Simulation summary

The (110) surface of zinc-blende GaBi (space group F-43m) (4.5 Å film) was studied in vdW-DF-cx, where its electron affinity equals 3.57 eV.

Within PET-OMat-S (machine-learned potential), B82-AlZr$_{2}$ (11$\bar{2}$0) (film thickness 7.3 Å) is found to have a γ$_{surf}$ of 1.57 J/m2.

Within HSE06@PBE, the point defect Sn$_\text{Si}^{×}$ in ordered Sn$_{0.5}$Si$_{0.5}$O$_{2}$ (space group P$\bar{4}$2$_{1}$m) (calculated in a cell of 24 atoms) is found to have a computed largest energy gap near the Fermi level of 3.838 eV and a computed energy separation between the highest filled and lowest empty states of 3.838 eV.

Within PBE, the (100) surface of CsFe2SiAs (space group I4mm) (3.7 Å film) is found to have a WF of 3.78 eV.

Within optB88-vdW, WTaS$_{2}$Se$_{2}$ (space group P3m1) is found to have a DOS near E$_{F}$ (about ±0.4 eV) of 0.369 states/eV per atom.

Within PBEsol, an isolated sheet of zirconium ditelluride (space group P$\bar{3}$m1) (4-layer) is found to have a DOS near E$_{F}$ (about ±0.2 eV) of 0.344 states/eV per atom.

Within LDA, GeSb$_{2}$S$_{2}$Te$_{2}$ (space group R3m) is found to have a directional harmonic mean hole mass ⟨1/m$_{h}$*⟩⁻¹ of 0.526 m_0.

ordered Mg$_{0.25}$Cd$_{0.25}$Zn$_{0.5}$O (010) (space group Cm) (film thickness 8.3 Å) was studied in PBE+D3(BJ), where its IP equals 5.71 eV.